Computed values

## tetragonal AlZn$_{4}$Ca$_{2}$Si$_{3}$ (P-4m2, no. 115)
r2SCAN meta-GGA results
n(Zn 3d) per atom summed over filled states: 9.9
occupied Zn 3d band center relative to the Fermi level: -8.08 eV
n(Al 3p) per atom summed over filled states: 2.8
occupied Al 3p band center relative to the Fermi level: -3.74 eV
n(Si 3p) per atom summed over filled states: 4.0
occupied Si 3p band center relative to the Fermi level: -3.29 eV

## tetragonal CuIrSr$_{2}$N (P4/mmm, no. 123)
r2SCAN meta-GGA results
shortest Ir–N bond length: 1.88 Å
shortest Sr–N bond length: 2.69 Å
shortest Sr–Cu bond length: 3.28 Å

## C3H9Cl4SSb (C2/c)
r2SCAN+rVV10 results
band center ε_1s − E$_{VBM}$ of occupied H states: -5.41 eV
n(S 3p) per atom summed over filled states: 3.6
n(Cl 3p) per atom summed over filled states: 5.5
band center ε_3p − E$_{VBM}$ of occupied Cl states: -2.13 eV

## monoclinic AlZn$_{2}$La$_{8}$ (C2/m, no. 12)
r2SCAN meta-GGA results
mean Bader basin volume V$_{Bader}$ of La: 31.2 Å³
mean Bader basin volume V$_{Bader}$ of Zn: 29.9 Å³
mean Bader basin volume V$_{Bader}$ of Al: 38.4 Å³